Q: What does HSE06 give for a defect pair of Cl incorporated on the O sublattice and Mg incorporated on the Zr sublattice in monoclinic ZrO2 in P21/c (charge 0, spin 1/2, on the O site with 3 Zr at a mean 2.09 Å, about C1 symmetry, nucleus: Zr with 7 O at 2.09 to 2.21 Å and 1 Cl at 3.26 Å, 2.14 Å from the atom with the most spin) (remark: this charge is never the stable one; the isotropic part is numerically unsure by about 3 MHz; the isotropic part lacks core polarization)?
A: The ⁹¹Zr hyperfine interaction tensor eigenvalue closest to zero is 10.6 MHz, the intermediate-magnitude principal value of the ⁹¹Zr hyperfine tensor is 11.9 MHz and the ⁹¹Zr hyperfine interaction tensor eigenvalue of greatest magnitude is 12.7 MHz.

Q: What does HSE06 give for a defect pair of Sr incorporated on the Hf sublattice and the H interstitial in HfZrO4 in Pc (polar orthorhombic phase, Hf and Zr in alternate (001) planes, charge 0, spin 1/2, about C1 symmetry, nucleus: Zr with 7 O at 2.02 to 2.31 Å, 2.1 Å from the atom with the most spin) (remark: this charge is never the stable one; the isotropic part is numerically unsure by about 3 MHz; the isotropic part lacks core polarization)?
A: The ⁹¹Zr hyperfine interaction tensor eigenvalue closest to zero is 14.1 MHz, the intermediate-magnitude principal value of the ⁹¹Zr hyperfine tensor is 15.4 MHz and the ⁹¹Zr hyperfine interaction tensor eigenvalue of greatest magnitude is 17.3 MHz.